crystal  system  functional  quadrupole coupling eQVzz/h of ⁶⁹Ga [MHz]  net spin on the atom (in its Voronoi cell) [electrons]
alpha-gallium nitride  Na_Ga defect, charge +1, spin 3/2, about C3v symmetry, nucleus: Ga with 4 N at 1.91 to 1.96 Å, 3.35 Å from the atom with the most spin, mean of 3 alike  DD-PBE0 on HSE06 geometries  -9.95  -0.003